Computed values

PBEsol predicts that a Mg atom occupying a Sc lattice site in Sc<sub>2</sub>C (space group P-3m1) (1 in 18) has a substitutional energy of 1.00 eV. HSE06 gives a neutral O-site vacancy (next to 2 Ta and 1 Ti) in MgTiTa<sub>2</sub>O<sub>8</sub> (space group C2) (48-atom cell, from the pure elements) a defect formation energy of 5.44 eV. LDA gives the Pb<sub>2</sub>SnSSe<sub>2</sub> (100) surface (space group Imm2) (8.5 Å film) an E<sub>vac</sub> − E<sub>CBM</sub> of 3.85 eV. SevenNet-l3i5 (machine-learned potential) predicts that YAgO (space group P4/nmm) has a volume of 19.3 Å^3/atom. r2SCAN+D3(BJ)-ATM gives a Pt atom occupying a Pd lattice site in PdCuZn<sub>2</sub> (space group P4/mmm) (1 in 8) a substitutional energy of -0.22 eV. r2SCAN gives the Cs<sub>2</sub>Pd<sub>3</sub>S<sub>4</sub> (110) surface (space group Fmmm) (8.1 Å film) (remark: doubtful: the cells may differ in a second way, such as a distortion that only some of them made, so their differences needn't come from the stated change) a geometric slab thickness excluding atomic radii of 6.822 Å. PBEsol gives the TiTaAl (10-10) surface (space group P6<sub>3</sub>/mmc) (3.9 Å film) a work function Φ of 4.01 eV. PBEsol gives Hf<sub>2</sub>Sn (space group I4/mcm) a volume of 21.5 Å^3/atom.